Computed values

hexagonal WPt5 in P-62m, no. 189, 3 GPa
functional: DFT-HSE06
remark: without LO-TO splitting
ω_max(Γ): 193 cm-1

vacancy-ordered double perovskite Cs2GeCl6 in Fm-3m
functional: MS2
calculated direct band gap: 2.848 eV

monoclinic Cs2Rb2AuI2Cl in P2/m, no. 10
functional: SevenNet-l3i5+D3(BJ) (machine-learned potential)
polycrystalline shear modulus in the Voigt-Reuss-Hill approximation: 4.33 GPa
Hill-averaged Young's modulus: 11.63 GPa
maximum zone-centre vibrational frequency of the computational cell: 118.1 cm-1
alloy formation enthalpy from the P2/m parent compounds Rb4AuI2Cl and Cs4AuI2Cl: 7.512 meV/atom
Hill-averaged Poisson ratio: 0.342
speed of sound (longitudinal, polycrystalline): 2.100 km s⁻¹

trigonal Sn5C in P3m1, no. 156
functional: r2SCAN+rVV10
mean atomic volume: 28 A^3/atom

TlMgScCl6 in P312
functional: PET-OMat-S (machine-learned potential)
elastic stiffness c44: 6.35 GPa
Hill-averaged Poisson ratio: 0.315
speed of sound (longitudinal, polycrystalline): 3.065 km s⁻¹
v_t (polycrystal): 1.594 km s⁻¹
θ_D from elastic constants: 171.2 K

CoNi3Cu2Sn2 in Fmmm
functional: DFT-r2SCAN
lowest optical-branch frequency at the BZ center (negative for an imaginary mode): 72.36 cm-1

monoclinic PbMg2CdZn2Se6 in Cm, no. 8
functional: DFT-PBEsol
static relative permittivity: 12

Sn2GeSi2 in R-3m, +1.6% biaxial strain in the (0001) plane, other dimensions held
functional: DFT-PBEsol
density of electronic states g(E) within roughly 0.2 eV on either side of the Fermi level: 0.128 states/eV per atom
elastic strain energy: 5.520 meV/atom
average of the two in-plane principal stresses (tension taken as positive): 2.044 GPa

rhombohedral CsErTe2 in R-3m, no. 166
functional: DFT-PBEsol
remark: not the ground state
ρ_calc: 6.106 g/cm^3
average nearest-neighbor distance: 3.239 Å
lattice parameter a: 4.449 Å
unit-cell parameter c: 26.43 Å
average Cs-site bond length (6 nearest neighbors): 3.741 Å

Ti4AlSiN2 in P-6m2
functional: DFT-PBEsol
remark: without LO-TO splitting
ω_max(Γ): 613 cm-1

Sn3As2SeS5 in P1, +1% biaxial strain in the (010) plane, other dimensions held
functional: DFT-PBEsol
remark: without LO-TO splitting
ω_max(Γ): 343 cm-1

tetragonal platinum(II) sulfate in I-4, no. 82
functional: MACE-MPA-0 (machine-learned potential)
polycrystalline shear modulus in the Voigt-Reuss-Hill approximation: 30.02 GPa
Hill-averaged Young's modulus: 74.62 GPa
elastic stiffness c11: 175.9 GPa
elastic stiffness c12: -16.13 GPa
elastic stiffness c13: 22.93 GPa
elastic stiffness c33: 57.88 GPa

trigonal GaSb2BAs4 in P3m1, no. 156, using the GaAl2BAs4 cell parameters
functional: r2SCAN-L
calculated E_gap: 0.0 eV

Si3C in P31m
functional: DFT-r2SCAN
speed of sound (longitudinal, polycrystalline): 10.15 km s⁻¹
v_t (polycrystal): 6.202 km s⁻¹
θ_D from elastic constants: 831.6 K

LaIrH6 in R-3m
functional: vdW-DF3-opt1
remark: without LO-TO splitting
ω_max(Γ): 2080 cm-1

tetragonal VTa in P4/nmm, no. 129
functional: MACE-MPA-0 (machine-learned potential)
formation energy: 0.0 eV atom⁻¹

orthorhombic Zr2AuZn in Cmmm, no. 65
functional: DFT-PBEsol
formation energy: -0.4 eV atom⁻¹

monoclinic HfZnIn2 in C2/m, no. 12
functional: DFT-PBEsol
mean atomic volume: 19 A^3/atom

Na2MgC2O6 in R-3
functional: DFT-PBEsol
calculated E_gap: 4.4 eV

monoclinic ordered Ca2SnSe0.5S3.5 in Pm, no. 6
functional: r2SCAN+SOC
formation energy: -1.6 eV atom⁻¹

tetragonal Ti2Ni in I4/mmm, no. 139
functional: SCAN
density of electronic states g(E) within roughly 0.2 eV on either side of the Fermi level: 0.714 states/eV per atom
mean magnitude of the group velocity on the Fermi surface: 3.731 10⁵ m/s

Na2InGaTe4 in I-4, at 8 GPa
functional: HSEsol
calculated direct band gap: 0.879 eV

cubic Ta3Pd in Pm-3n, no. 223
functional: EAM (force field)
mean atomic volume: 18 A^3/atom

rhombohedral indium gallium zinc oxide in R3m, no. 160, ε_[0001] = +2%, uniaxial
functional: PET-OMAD-S+D3(BJ) (machine-learned potential)
elastic strain energy: 2.574 meV/atom
σ_uniaxial (tensile > 0): 3.598 GPa